Computed values

Task: estimate the DD-PBE0 on HSE06 geometries result for a Cu atom occupying a Zn lattice site next to a Na atom occupying a Zn lattice site in ZnO (charge -1, spin 1/2, about Cs symmetry, nucleus: Zn with 4 O at 1.95 to 1.98 Å, 3.25 Å from the atom with the most spin, mean of 2 alike) (remark: the isotropic part lacks core polarization).
Answer: isotropic hyperfine coupling constant of ⁶⁷Zn -1.36 MHz and axial hyperfine parameter b(⁶⁷Zn) (where A∥ = a + 2b) 0.10 MHz